{"compound": "Pd₂CuSn", "space_group": "Fm-3m", "system": "at a pressure of 4 GPa", "method": "RPA@r2SCAN", "enthalpy relative to the P4/mmm structure [meV/atom]": -29.65}